DFT results

HSE06 run on C14H10BrMnN2O3S (space group P-1) finished: calculated energy band gap = 3.1 eV
r²SCAN run on CeSm3N4 (space group Cmmm) (remark: 4f levels left out) finished: calculated energy band gap = 0.0 eV